## rutile (titania), point defect Hᵢ, charge 0, spin 1/2, about C1 symmetry, nucleus: Ti with 6 O at 1.91 to 2.00 Å, 3.5 Å from the atom with the most spin
DD-PBE0 on HSE06 geometries results
remark: not checked against measurements; the sign means little, as η is near 1
e²qQ/h of ⁴⁷Ti: -12.2 MHz